First-principles data

| Formula | Symmetry | System | Theory | Calculated bandgap energy [eV] |
|---|---|---|---|---|
| ordered Sc0.75Al0.25N | I4/mmm | +1% biaxial strain in the (001) plane | GGA-PBE | 0.37 |